Computed values

transition-state theory on ωB97M-V//r2SCAN+rVV10 (no better than guessing on published processes) predicts that the initial uptake of SiH2I2 with no inhibitor on Si(100)-(2×1), with one H on each dimer atom versus amorphous Si3N4 with 4.3 NH2 and 4.3 NH per nm² (precursor at 10 Pa) (remark: r2SCAN+rVV10 missed its lab check on sticking probabilities; first steps on ideal surfaces, not a film's selectivity; one patch of a glass that a learned potential made; the limits are for a further step that takes 1 s or no time; the slab has a lower form; this approach missed its lab check on selectivity; uptake on H-terminated Si is rough) has a lower limit of log10 of the uptake rate on H-terminated Si over that on Si3N4 (250 °C) of -15.1, a lower limit of log10 of the uptake rate on H-terminated Si over that on Si3N4 (400 °C) of -11.3, a lower limit of log10 of the uptake rate on H-terminated Si over that on Si3N4 (550 °C) of -8.8, a upper limit of log10 of the uptake rate on H-terminated Si over that on Si3N4 (250 °C) of -13.6, a upper limit of log10 of the uptake rate on H-terminated Si over that on Si3N4 (400 °C) of -10.1 and a upper limit of log10 of the uptake rate on H-terminated Si over that on Si3N4 (550 °C) of -7.8.